At the r2SCAN on HSE06 geometries level, the Zn_{Si}–C_{i} center in Si (charge -1, spin 1/2, about C2v symmetry, nucleus: Si with 1 Zn at 2.29 Å and 3 Si at 2.32 to 2.33 Å, 3.5 Å from the atom with the most spin, mean of 2 alike) (remark: a lower, rearranged state exists; the isotropic part lacks core polarization) shows a ²⁹Si isotropic hyperfine coupling constant of -57.8 MHz and a b(²⁹Si) (A∥ = a + 2b) of -3.95 MHz.